crystal; space group; functional; computed band gap [eV]
SrLaAsSe; R3m; DFT-HSE06; 1.36